Q: What does PBE+U+D3(BJ) give for the (111) surface of Cu₂O [Pn-3m] (4.9 Å film) (remark: doubtful: it includes the strain energy of another functional's geometry)?
A: The surface energy is 1.4 J/m2.

Q: What does PBEsol give for AlPbGeH [P3m1]?
A: The density of states within about 0.4 eV of the Fermi level is 0.168 states/eV per atom and the highest zone-centre vibration of the computed cell is 1274 cm⁻¹.